We ran r²SCAN+rVV10 on WSn$_3$SSe$_7$ in Pm and found that its average distance from the Sn site to its 6 nearest neighbors is 2.722 Å.

When the zirconium tin sulfide Zr$_2$SnS$_6$ in C2/m is calculated with r²SCAN+rVV10, the average distance from the Sn site to its 6 nearest neighbors is 2.577 Å.

We ran PBEsol on Sn$_4$S$_2$SeTe in Cm and found that its average distance from the Sn site to its 6 nearest neighbors is 2.974 Å.

When SnSbTe$_3$ in P2$_1$/m is calculated with r²SCAN+rVV10, the average distance from the Sn site to its 6 nearest neighbors is 3.063 Å.